| Compound | Symmetry | Case | Theory | Vacuum work function [eV] | measured |
|---|---|---|---|---|---|
| Ta5Mo | Cmmm | (010) slab, 13.8 Å thick film | r²SCAN+rVV10+SOC | 4.95 | - |
| VSiTe | P4/nmm | 2D slab, 2-layer | WC | 4.51 | - |
| Ti2Rh | Cmcm | (001) surface, 8.7 Å film | DFT-PBEsol | 4.39 | - |
| Cu3Au-type Ni3Sn | - | (111) slab, 6.4 Å thick film | DFT-r2SCAN | 4.71 | - |
| Pt3Ag2 | I4/mmm | (101) slab, 8.3 Å thick film | optB88-vdW | 5.16 | - |
| Hf4AuS8 | F-43m | (001) slab, 5.2 Å thick film | DFT-r2SCAN | 3.91 | - |
| Ru (elemental ruthenium) | R-3m | (11-20) slab, 5.4 Å thick film | r²SCAN+SOC | 4.51 | Ru (P63/mmc): work function = 4.6 eV (metallic Ru on electrode surface) |
| Ta2Nb2CN | P3m1 | (11-20) slab, 6.2 Å thick film | r²SCAN+rVV10 | 3.57 | - |